{"formula": "Al2Ga2P3As", "sg": "Pm", "case": "+1.6% uniaxial strain along [100]", "xc": "GGA-PBE", "volume [Å³ per atom]": 22}